First-principles data

1. VRh2 (space group Pnma), (100) face, film 10.3 angstroms in thickness: r2SCAN meta-GGA work function Φ 4.40 eV
2. Sr2Ag (space group I4/mcm), (101) face, film 15.8 angstroms in thickness: r2SCAN+SOC work function Φ 2.54 eV
3. Ir7Rh3 (space group C2/m), (010) surface, 7.6 Å film: r2SCAN meta-GGA work function Φ 5.49 eV
4. ScNb2O6 (space group P21/c), (001) face, film 5.7 angstroms in thickness: r2SCAN meta-GGA work function Φ 4.85 eV
5. SrAg2In5 (space group Immm), (010) face, film 12.2 angstroms in thickness: GGA-PBEsol work function Φ 4.02 eV
6. CaAuAgIn (space group F-43m), (110) face, film 9.8 angstroms in thickness: HSE06 hybrid DFT work function Φ 3.23 eV
7. SrLaGa2 (space group P21/m), (010) face, film 8.7 angstroms in thickness: r2SCAN meta-GGA work function Φ 2.79 eV
8. ordered Hf0.5Zr0.375Ti0.125 (space group Pmn21), (110) face, film 10.6 angstroms in thickness: HSE06 hybrid DFT work function Φ 3.55 eV